LiAs3O4Cl2 (space group P1) by r2SCAN+rVV10, under hydrostatic pressure → bulk modulus under hydrostatic pressure 32 GPa